Computed values

| Compound | Symmetry | Case | Functional | Remark | Result |
|---|---|---|---|---|---|
| Au5GaSc6 | Cmmm | (010) slab, 7.1 Å slab | optB88-vdW | doubtful | mean density of states in a window of roughly ±0.2 eV centred on E_F 0.916 states/eV per atom |
| Ir4NiRh4 | I4/mmm | (110) slab, 11.3 Å slab | HSE06 | - | mean density of states in a window of roughly ±0.2 eV centred on E_F 0.781 states/eV per atom |
| Al3CoSc3Sn2 | P-62m | (10-10) slab, 12.0 Å slab | HSE06 | - | mean density of states in a window of roughly ±0.2 eV centred on E_F 0.388 states/eV per atom |
| Al6Sc2Y | P6/mmm | (10-10) slab, 6.7 Å slab | LDA | doubtful | mean density of states in a window of roughly ±0.2 eV centred on E_F 0.705 states/eV per atom |
| K3Sb2 | C2/c | (110) slab, 12.9 Å slab | vdW-DF-cx | - | mean density of states in a window of roughly ±0.2 eV centred on E_F 0.718 states/eV per atom |
| Ge2OSc4 | I4/mmm | (100) slab, 8.3 Å slab | r2SCAN+rVV10 | - | mean density of states in a window of roughly ±0.2 eV centred on E_F 0.935 states/eV per atom |
| AsLa2Pd2Si | P-6m2 | (11-20) slab, 6.4 Å slab | r²SCAN | - | mean density of states in a window of roughly ±0.2 eV centred on E_F 0.754 states/eV per atom |
| MnAu2Zn | - | (110) film, about 9 Å thick | AM05 | - | mean density of states in a window of roughly ±0.2 eV centred on E_F 0.473 states/eV per atom; degree of spin polarisation around E_F -23.67 %; max. atomic spin moment m_s 4.128 μB |
| MgYNiCu | F-43m | (110) surface, 11.4 Å film | PBEsol | - | mean density of states in a window of roughly ±0.2 eV centred on E_F 0.709 states/eV per atom |
| AuSbSn2 | R-3m | (10-10) slab, 3.6 Å slab | PBEsol | - | mean density of states in a window of roughly ±0.2 eV centred on E_F 0.408 states/eV per atom |
| LaZnAsN | R3m | (11-20) surface, 4.0 Å film | r2SCAN+SOC | - | mean density of states in a window of roughly ±0.2 eV centred on E_F 0.953 states/eV per atom |
| Pt7Ti | I4/mmm | (100) slab, 7.8 Å slab | SG4 | - | mean density of states in a window of roughly ±0.2 eV centred on E_F 0.992 states/eV per atom |
| Ti2TaMn3 | P4/mmm | - | WC | - | mean density of states in a window of roughly ±0.2 eV centred on E_F 0.880 states/eV per atom |
| Ni4Ti | I4/m | (110) slab, 15.9 Å slab | r2SCAN+rVV10 | - | mean density of states in a window of roughly ±0.2 eV centred on E_F 1.135 states/eV per atom |
| Ir2MoTi3 | Cmmm | (100) slab, 6.5 Å slab | PBEsol | - | mean density of states in a window of roughly ±0.2 eV centred on E_F 0.884 states/eV per atom |
| CoGe2La | Cmcm | (001) slab, 6.3 Å slab | HSE06 | - | mean density of states in a window of roughly ±0.2 eV centred on E_F 0.337 states/eV per atom |
| Nb2RuTe4 | C2/m | (110) slab, 10.6 Å slab | GAM | - | mean density of states in a window of roughly ±0.2 eV centred on E_F 0.433 states/eV per atom |
| AlN2Ta | P3m1 | (11-20) slab, 9.3 Å slab | AM05 | - | mean density of states in a window of roughly ±0.2 eV centred on E_F 0.149 states/eV per atom |
| La3NiPt2Sn2Zn | Amm2 | (010) slab, 12.9 Å slab | PBEsol | - | mean density of states in a window of roughly ±0.2 eV centred on E_F 0.724 states/eV per atom |
| Br6Cs2Ta | P-3m1 | (0001) slab, 6.3 Å slab | LDA | - | mean density of states in a window of roughly ±0.2 eV centred on E_F 1.205 states/eV per atom |
| IrTiV2 | Ama2 | (110) slab, 7.8 Å slab | HSE06 | - | mean density of states in a window of roughly ±0.2 eV centred on E_F 0.650 states/eV per atom |
| TaRh | P2/m | - | r2SCAN+SOC | - | mean density of states in a window of roughly ±0.2 eV centred on E_F 0.892 states/eV per atom |
| GaNSr | P4/nmm | (100) slab, 13.2 Å slab | vdW-DF2 | - | mean density of states in a window of roughly ±0.2 eV centred on E_F 0.155 states/eV per atom |
| Se3YZr | P2_1/m | (010) slab, 5.7 Å slab | r²SCAN | - | mean density of states in a window of roughly ±0.2 eV centred on E_F 0.434 states/eV per atom |